According to optB88-vdW, a neutral W vacancy defect in WMo2C3 [P-6m2] (24-atom supercell, elemental reference states) (remark: doubtful: it includes the strain energy of another functional's geometry) has a formation energy E_f of 5.77 eV.
According to MACE-MPA-0 (machine-learned potential), a (110) slab of IrNiCuAl3 [P4mm] (thickness t = 8.4 Å) has a surface formation energy of 1.37 J/m².
At the DFT-PBEsol level, the (001) surface of rock-salt MgS [Fm-3m] (10.4 Å film) shows an E_vac − E_CBM of 2.76 eV.
At the DFT-PBEsol level, a (110) slab of HfSnS4 [Imma] (thickness t = 5.1 Å) shows a surface formation energy of 0.44 J/m².
When InP (F-43m) is measured, the band gap is 1.35 eV (300 K). At the GLLB-SC level, cubic indium phosphide [F-43m] shows a calculated VBM–CBM gap of 1.46 eV.
At the DFT-PBE level, a (100) slab of MgZnTe2 [Pmn21] (thickness t = 4.5 Å) shows a ⟨dNN⟩ of 2.635 Å, a slab thickness between the outermost nuclei of 2.799 Å and a smallest interatomic separation of 2.592 Å.
At the DFT-PBEsol level, a (11-20) slab of InNbSi2 [R3m] (thickness t = 5.2 Å) shows a WF of 4.20 eV.
At the vdW-DF-C09 level, Sb3GaSe2S2Te2 [Cm] shows an average volume per atom of 26.5 Å³/atom.
As measured, bulk AlAs (cubic, F-43m) has a smallest direct gap of 2.95 eV. According to HSE06@PBE, a (110) slab of zinc-blende aluminum arsenide [F-43m] (thickness t = 10.1 Å) has a calculated lowest direct bandgap of 1.984 eV.
At the DFT (r2SCAN) level, HfTiSi4 [F222] (remark: doubtful: it includes the strain energy of another functional's geometry) shows an E_f of -0.48 eV/atom.
According to DFT-PBEsol, SnGe2SiO8 [C2] has a calculated VBM–CBM gap of 2.91 eV.
At the DFT-PBE level, a (11-20) slab of NiCo2SiGe [P-6m2] (thickness t = 3.8 Å) shows a WF of 4.58 eV.
According to DFT-PBEsol, the (11-20) surface of Cd2SSe [P3m1] (6.4 Å film) has a calculated VBM–CBM gap of 1.86 eV.
According to DFT-PBE, Zn5S2Se3 [I-4m2] has an average volume per atom of 22.1 Å³/atom.
According to WC, a (010) slab of nickel trialuminide (NiAl3) [C2/m] (thickness t = 6.9 Å) has a WF of 3.99 eV.
At the DFT-PBEsol level, Pb3S2Se [C2/m] (remark: doubtful) shows a hole eff. mass (directional harmonic avg.) of 0.129 mₑ.